DFT results

1. As2Te2O9(0001) surface (space group No. 167): r²SCAN (remark: may be polar) surface energy 1.43 J/m²